Formula; Space group; Functional; Remark; Result; experiment
B2 BePd; Pm-3m; linear response in PBEsol; -; electron-phonon coupling λ 0.47; -
cubic perovskite IrSrO3; Pm-3m; r²SCAN; -; volume 12 Å³ per atom; -
rhombohedral PtZnTe3; R3m; the learned potential PET-MAD, at its own relaxed structure and not DFT's; -; "volume, as a learned potential alone relaxes it 27.37 Å³ per atom; formation energy, as a learned potential alone relaxes it -0.446 eV per atom; energy above rivals, as a learned potential alone relaxes it 65 meV per atom"; -
orthorhombic WI2F6; Cmmm; r²SCAN; -; "least plasma energy over polarisations 0.02 eV; share of sunlight that a flat surface absorbs 51 %; plasmonic quality −ε1/ε2 at 633 nm 3.25; reflectance at 633 nm 36 %; contrast of the reflectance between polarisations at 633 nm 90 points"; -
rhombohedral BiTlF4; R-3m; r2SCAN+rVV10; -; formation energy -2.4 eV per atom; -
rhombohedral Ba3Si2O4Te3; R3m; r2SCAN with independent particles and HSE06's gap, where absorption reaches 1 per μm; 0.75 eV above the gap; photon energy at which absorption reaches 1 per μm 3.58 eV; -
inverse spinel magnesium orthostannate; Imma; HSE06; -; "computed least direct gap 4.53 eV; density 4.77 g/cm³; energy above competing phases 10 meV/atom"; Mg2SnO4 (Fd-3m): density 4.74 g/cm³
trigonal Mg2Li4ON2; P3m1; r2SCAN+rVV10; -; "density 2.28 g/cm³; energy above competing phases 85 meV/atom; cohesive energy 3.63 eV/atom"; -